Crystal & Space group & Case & Functional & Result & experimental value \\
\hline
orthorhombic HfIBr & Pnma & - & r²SCAN+rVV10 & volume per atom 28.2 A^3/atom & - \\
tetragonal HoAu2 & I4/mmm & - & PBE & compression modulus 102 GPa & - \\
cubic K4VBr6 & Im-3m & - & r²SCAN+U+rVV10 & magnetic moment per atom 0.00 μB per atom & - \\
rhombohedral K6PBr3 & R-3 & - & HSE06 & calculated minimum direct band gap 0.86 eV & - \\
monoclinic dirubidium tungstate & P21/m & - & PBE & ΔEf -2.19 eV atom⁻¹ & - \\
double perovskite NaLa2RuO6 & - & - & r²SCAN & ΔEf -2.65 eV atom⁻¹ & - \\
Li8Sr & Fm-3m & - & r²SCAN & volume per atom 25.6 A^3/atom & - \\
orthorhombic Ta10V2O7 & Cmmm & - & PBE & volume per atom 13.4 A^3/atom & - \\
ZnBe2N2 & P42/nmc & - & HSE06 & calculated minimum direct band gap 4.22 eV & - \\
tetragonal Cr2AsO6 & P42/mnm & - & r²SCAN & maximum local magnetic moment 2.10 μB; magnetic polarization J 0.69 T; absolute DOS spin polarization at EF 100 %; ferromagnetic stabilization energy relative to the lowest competing magnetic order 17 meV per magnetic atom & - \\
Mn4FeIr & P4/mmm & - & r²SCAN & volume per atom 13.5 A^3/atom & - \\
Y2MgCu2 & P4/mbm & - & PBE & compression modulus 62 GPa & - \\
TlCuZrS3 & Cmcm & no spin & r²SCAN & shear modulus of elasticity 27 GPa; elastic modulus (E) 68 GPa & - \\
orthorhombic Ti3Pt3Al2 & Cmcm & - & r²SCAN & volume per atom 16.2 A^3/atom & - \\
monoclinic K2Cu2HfSe4 & C2/m & - & r²SCAN & magnetic moment per atom 0.00 μB per atom & - \\
monoclinic K4Au5Sn & Cm & - & r²SCAN & volume per atom 28.6 A^3/atom & - \\
NaMn2F7 & C2/c & - & PBE & maximum local magnetic moment 3.31 μB; magnetic polarization J 0.61 T; absolute DOS spin polarization at EF 100 %; ferromagnetic stabilization energy relative to the lowest competing magnetic order 13 meV per magnetic atom & - \\
trigonal magnesium fluosilicate & P312 & - & DD-r²SCANH & Eg^dir − Eg (DD-r2SCANH) 0.18 eV & - \\
MoBrCl2 & R-3c & - & r²SCAN+U+rVV10 & maximum local magnetic moment 2.16 μB; magnetic polarization J 0.11 T; ferromagnetic stabilization energy relative to the lowest competing magnetic order -79 meV per magnetic atom & - \\
rhombohedral Ba2LaBiO6 & R-3 & - & r²SCAN & ε∞ (r2SCAN) 4.41 & - \\
SiClF3 & P21 & - & vdW-DF2 & calculated density 2.10 g/cm³ & - \\
monoclinic TlNbO4 & C2/c & - & r²SCAN & calculated density 7.82 g/cm³; decomposition energy (negative if stable) 46 meV atom⁻¹; crystal binding energy relative to isolated atoms 5.31 eV atom⁻¹ & - \\
rhombohedral Y2Ir7 & R-3m & - & r²SCAN & magnetic moment per atom 0.00 μB per atom & - \\
orthorhombic potassium cyanide & Imm2 & - & r²SCAN & volume per atom 22.6 A^3/atom & - \\
RuIr3 & I4/mmm & - & r²SCAN & volume per atom 14.0 A^3/atom & - \\
GdYb2Mg2 & I4/mmm & - & PBE & compression modulus 28 GPa & - \\
orthorhombic molybdenum dioxydibromide & Fmm2 & - & r²SCAN+rVV10 & ΔEf -1.42 eV atom⁻¹ & MoO2Br2 (phase not stated): formation enthalpy -641 kJ/mol (298 K, hydrolysis calorimetry) \\
tetragonal Sr2MgO2I2 & I4/mmm & - & HSEsol & calculated minimum direct band gap 5.28 eV; calculated energy gap including spin-orbit interaction 4.85 eV; calculated density 4.93 g/cm³; decomposition energy (negative if stable) 59 meV atom⁻¹ & - \\
orthorhombic BaSiOS2 & P212121 & - & PBE & ΔEf -1.99 eV atom⁻¹ & - \\
rhombohedral Fr2NaLaCl6 & R3 & - & r²SCAN0 & volume per atom 37.9 A^3/atom & - \\
monoclinic Pb2MgF6 & P21/c & - & HSE06 & calculated Eg 6.06 eV & - \\
Li2TiN2 & P42/nnm & - & HSE06 & ΔEf -0.81 eV atom⁻¹ & - \\